crystalline CrPd on amorphous ZrO2 with 4.5 O/nm² between them
functional: r2SCAN with HSE06 band edges
remark: a learned potential made the glass; doubtful
hole barrier: 3.135 eV

a-Al₂O₃–crystalline MoAlN₂ interface
functional: r2SCAN with HSE06 band edges
remark: a learned potential made the glass; doubtful
hole barrier: 4.997 eV

a-HfO₂–crystalline WC interface
functional: r2SCAN with HSE06 band edges
remark: a learned potential made the glass; doubtful
hole barrier: 3.761 eV

a-Si₀.₇Al₀.₃O₁.₈₅/4H-SiC insulator-semiconductor interface
functional: r2SCAN with hybrid band edges
remark: a learned potential made the glass
hole barrier: 3.386 eV

a-Zr₀.₆Si₀.₄O₁.₇₁N₀.₁₉/4H-SiC insulator-semiconductor interface
functional: r2SCAN with hybrid band edges
remark: a learned potential made the glass
hole barrier: 1.942 eV

a-ZrO₂–largely disordered Pd₃La interface, interfacial oxygen 2 nm⁻²
functional: r2SCAN with HSE06 band edges
remark: a learned potential made the glass; doubtful
hole barrier: 3.897 eV

a-Al₂O₃–CuW interface
functional: r2SCAN with HSE06 band edges
remark: a learned potential made the glass; doubtful
hole barrier: 4.356 eV

a-SiO₂–Sn₃Ru interface
functional: r2SCAN with HSE06 band edges
remark: a learned potential made the glass; doubtful
hole barrier: 4.785 eV

a-HfO₂–largely disordered Ca₃Tc interface, interfacial oxygen 2 nm⁻²
functional: r2SCAN with HSE06 band edges
remark: a learned potential made the glass; doubtful
hole barrier: 4.627 eV

a-Be₀.₇La₀.₃O₁.₁₅/GaN insulator-semiconductor interface
functional: r2SCAN with hybrid band edges
remark: a learned potential made the glass
hole barrier: 1.317 eV

crystalline NbWC2 on amorphous ZrO2
functional: r2SCAN with HSE06 band edges
remark: a learned potential made the glass; doubtful
hole barrier: 3.771 eV

a-Al₂Zn₂O₅/GaN insulator-semiconductor interface
functional: r2SCAN with hybrid band edges
remark: a learned potential made the glass
hole barrier: 1.171 eV

a-Si₀.₉Ba₀.₁O₁.₃₈N₀.₃₅/GaN insulator-semiconductor interface
functional: r2SCAN with hybrid band edges
remark: a learned potential made the glass
hole barrier: 0.363 eV

Ag3W on amorphous SiO2
functional: r2SCAN with HSE06 band edges
remark: a learned potential made the glass; doubtful
hole barrier: 5.283 eV

a-Al₀.₅Zr₀.₅O₁.₅N₀.₁₇/4H-SiC insulator-semiconductor interface
functional: r2SCAN with hybrid band edges
remark: a learned potential made the glass
hole barrier: 1.819 eV

a-ZrO₂–crystalline TiVN₂ interface, interfacial oxygen 2 nm⁻²
functional: r2SCAN with HSE06 band edges
remark: a learned potential made the glass; doubtful
hole barrier: 3.474 eV